Calculated properties

Formula & Space group & Case & Functional & Result \\
\hline
Na3AgF3Br & Pm-3m & - & r2SCAN & lowest optical phonon at the zone centre (negative if imaginary) -93.20 cm⁻¹; mean electronic relative permittivity 2.460; long-wavelength refractive index (mean over directions) 1.568; birefringence (extraordinary less ordinary index) 0.000 \\
Pb2GeSe2Te & P3m1 & - & MACE-MPA-0 (machine-learned potential) & lowest optical phonon at the zone centre (negative if imaginary) 40.31 cm⁻¹ \\
Heusler NbRu2Al & - & under uniaxial strain of +1.5% in the [111] direction & r2SCAN & lowest optical phonon at the zone centre (negative if imaginary) 196.2 cm⁻¹ \\
Mg2PtSn & P4/mmm & - & PET-MAD-S 1.6 (machine-learned potential) & lowest optical phonon at the zone centre (negative if imaginary) 47.97 cm⁻¹ \\